First-principles data

Calculations on cubic SrTiO3 (Pm-3m) with r2SCAN+U yield an E_f of -3.5 eV per atom. Experiment gives it a formation enthalpy of -398.9 kcal/mol.

With DFT (PBEsol), we obtain for Rh2Sr (Fd-3m) an E_f of -0.2 eV per atom.

Calculations on CdBa2As2 (Cmc2_1) with HSE06 hybrid DFT yield an E_f of -1.1 eV per atom.

With r2SCAN meta-GGA, we obtain for TaNiB2 (Pnma) an E_f of -0.7 eV per atom.

Calculations on CoO (P4_2/mmc) with r2SCAN+U yield an E_f of -1.0 eV per atom. Experiment gives CoO (cubic, Fm-3m) a formation enthalpy of -239.3 kJ/mol (298 K).

Calculations on Rb2SnO3 (Cmcm) with r2SCANh yield an E_f of -1.7 eV per atom.

Calculations on In3Pd2Y4La8 (I4/mmm) with r2SCAN meta-GGA yield an E_f of -0.4 eV per atom.

Calculations on CuFeF7 (P-1) with r2SCAN meta-GGA yield an E_f of -1.9 eV per atom.

Calculations on TaAlO4 (P2/c) with r2SCAN meta-GGA yield an E_f of -3.2 eV per atom.

With DFT (PBE), we obtain for VSb2O5 (C2/c) an E_f of -1.7 eV per atom.

With DFT (PBE), we obtain for cubic spinel Rh2NiO4 an E_f of -0.7 eV per atom.

With r2SCAN meta-GGA, we obtain for Si2B2ON4 (C2) an E_f of -1.6 eV per atom.

Calculations on SrPd3H (P4mm) with r2SCAN meta-GGA yield an E_f of -0.4 eV per atom.

Calculations on FeCu2S4 (P-42m) with DFT (PBE) yield an E_f of -0.2 eV per atom.

With r2SCAN+rVV10, we obtain for RbGeI3 (Pm-3m) an E_f of -0.8 eV per atom.

With DFT (PBE), we obtain for AlBa2LiO4 (Cmc2_1) an E_f of -2.6 eV per atom.

Calculations on Au3Cs3Sb2 (R-3m) with r2SCAN meta-GGA yield an E_f of -0.6 eV per atom.

Calculations on RuMnSr2O6 (P4/m) with r2SCAN meta-GGA yield an E_f of -2.3 eV per atom.

Calculations on HgB2O3F (R-3) with r2SCAN+rVV10 yield an E_f of -2.2 eV per atom.

Calculations on VFeBa2O5 (I4mm) with r2SCAN+U yield an E_f of -2.5 eV per atom.

With DFT (PBE), we obtain for Ta3Nb3Sn2 (R-3) an E_f of -0.1 eV per atom.

Calculations on CaB2C4 (C2) with r2SCAN meta-GGA yield an E_f of -0.3 eV per atom.

With PBE+D3, we obtain for N2S4O4 (P1) an E_f of -0.4 eV per atom.

With r2SCAN+rVV10, we obtain for InOI (Pmmn) an E_f of -1.3 eV per atom.

With r2SCAN meta-GGA, we obtain for Zn9Hf2La (R-3m) an E_f of -0.3 eV per atom.

With r2SCAN+rVV10, we obtain for LiMgCN5 (P2/m) an E_f of -0.5 eV per atom.

Calculations on Mn3Pt5Zn2 (P4/m) with r2SCAN meta-GGA yield an E_f of -0.7 eV per atom.

With r2SCAN+D4, we obtain for ZrNbI4Br (P-1) an E_f of -1.0 eV per atom.

With r2SCAN meta-GGA, we obtain for SiBPO6 (C2) an E_f of -2.6 eV per atom.

With r2SCAN+U, we obtain for Ni3Mg2O8 (C2/m) (spin-unpolarized) an E_f of -1.5 eV per atom.

With r2SCAN meta-GGA, we obtain for ScNa4O2F3 (C2/m) an E_f of -2.9 eV per atom.

With DFT (PBE), we obtain for Mn(OH)2 (P212121) an E_f of -1.1 eV per atom. In experiments on Mn(OH)2 (amorphous), the formation enthalpy is -695.4 kJ/mol (298 K, precipitate).